Calculated properties

| Crystal | Space group | Method | Cell volume per atom [Å3/atom] |
|---|---|---|---|
| Cs2KMoBr3Cl3 | #42 | HSE06 | 35.2 |
| Pt4SeS3 | #221 | BEEF-vdW | 17.1 |